DFT results

According to r2SCAN, BaPd2Au3 in P6/mmm has a formation energy of -0.55 eV/atom. According to r2SCAN, AuGeTe in Pca21 has a calculated band gap of 0.00 eV. At the r2SCAN+rVV10 level, a (100) slab of CuAl2-type Zr2Ni (no spin) shows a surface energy of 2.21 J/m2. At the PBEsol level, Ba2LaAsO6 in Fm-3m shows a density of 6.63 g/cm³. According to r2SCAN, thortveitite-type indium pyrosilicate has a calculated least direct gap of 3.63 eV. At the r2SCAN level, GeF3 in Fm-3m shows a density of 3.30 g/cm³, an energy above competing phases of 34 meV/atom and a cohesive energy of 4.03 eV/atom. According to DD-RSH-CAM, as a correction to r2SCAN+rVV10, a (100) slab of silver hexafluorotantalate in Fm-3m has an ionisation energy by DD-RSH-CAM of 11.34 eV and an electron affinity by DD-RSH-CAM of 1.56 eV. According to r2SCAN, ZrWMo intermetallic in Imma has a formation energy of -0.13 eV/atom.